{"compound": "CaRh2GeP", "space_group": "I4mm", "system": "neutral Ca vacancy, 25-atom cell, from the pure elements", "method": "vdW-DF-cx", "remark": "doubtful: it includes the strain energy of another functional's geometry", "formation energy [eV]": 3.26}